First-principles data

When Ga2CuNaO4 (P-6m2, No. 187) is calculated with DFT (PBEsol), the atomic volume is 11.6 Å³ per atom.
When MnCoAs (P4/nmm) (+2% biaxial strain in the (001) plane, other dimensions held) is calculated with DFT (PBEsol), the largest local magnetic moment (spin contribution) is 3.066 μ_B and the half-trace of the in-plane stress tensor (compression negative) is 6.182 GPa.
When SiGe (P63/mmc) is calculated with DFT (PBE), the atomic volume is 18.4 Å³ per atom.
We ran DFT (r2SCAN) on MnFeNi2 (P4/mmm) (remark: not the ground state; doubtful) and found that its average electron speed at the Fermi level is 4.229 10⁵ m/s.
When BaSb2 (Pa-3, No. 205) is calculated with DFT (r2SCAN) (remark: doubtful: it includes the strain energy of another functional's geometry), the total-energy difference E − E_P21/m is 497.8 meV atom⁻¹.
We ran r2SCAN+rVV10 on TaCoSe2Te2 (P-6m2, No. 187) and found that its heat of formation is -0.46 eV/atom.
When orthorhombic dinickel germanide (+1% biaxial strain in the (100) plane) is calculated with PET-MAD-S 1.6 (machine-learned potential), the atomic volume is 11.6 Å³ per atom.
We ran PBE+D2 on paraelectric LN (at 16 GPa) and found that its hole effective mass (harmonic mean over directions) is 0.768 m_e.
We ran WC on YAlO3 (yttrium orthoaluminate) (R32, No. 155) (+2.4% uniaxial strain along [1-100], other dimensions held) and found that its theoretical lowest direct band-gap energy E_dir is 4.019 eV.
We ran DFT (PBE) on MgS (magnesium sulphide) (P63mc, No. 186) and found that its lowest zone-centre optic mode frequency (negative when imaginary) is 35.52 cm^-1, its mean electronic dielectric constant ε_∞ is 4.039, its directionally averaged long-wavelength refractive index is 2.010 and its signed birefringence (n_ε − n_ω) is 0.006. As measured, MgS (halite type, Fm-3m) has a refractive index of 2.272 (at 589 nm). As measured, MgS (rock salt, Fm-3m) has an electronic permittivity of 5.1.
When Al3Ga2As4Sb (R3m, No. 160) is calculated with DFT (PBE) (remark: doubtful: the gap is so narrow that the bands may be crossed or inverted), the theoretical lowest direct band-gap energy E_dir is 0.057 eV.
We ran DFT (PBEsol) on Ag2Sb2S3Te3 (Cm) and found that its DOS(E_F) is 0.188 states/eV per atom.